{"formula": "hexagonal dipalladium silicide", "sg": "P-62m", "case": "Nb dissolved, element-rich limits at μ_i = μ_i(pure element) or where a vacancy formation energy reaches zero, other compounds neglected", "xc": "optB86b-vdW on r2SCAN geometries", "remark": "the same calculation in r2SCAN missed its lab check", "equilibrium activation energy of diffusion by Pd vacancies, from its most stable site (Pd-rich) [eV]": 4.27, "equilibrium activation energy of diffusion by Pd vacancies, from its most stable site (Si-rich) [eV]": 2.31}